The reaction C5H13O2Si* + H2 → C5H14O2Si + H* at a full inhibitor layer of trimethoxy(propyl)silane (bound by Si(nPr)(OMe)3 + H* → SiC5H13O2* + CH4O; 2.8 per nm²) on amorphous SiO2 with 4.1 OH per nm² (1.45 nm² cell, gas at 10 Pa) was studied in transition-state theory on HSE06-D3(BJ)//r2SCAN+rVV10 (remark: r2SCAN+rVV10 missed its lab check on layers' densities and losses; one patch of a glass that a learned potential made; the loss may only thin the layer; the slab has a lower form), where its log10 of the net rate per site in s⁻¹, ignoring competing reactions (150 °C) equals -29.0, its log10 of the net rate per site in s⁻¹, ignoring competing reactions (250 °C) equals -23.1, its log10 of the net rate per site in s⁻¹, ignoring competing reactions (350 °C) equals -19.0 and its log10 of the net rate per site in s⁻¹, ignoring competing reactions (450 °C) equals -16.1.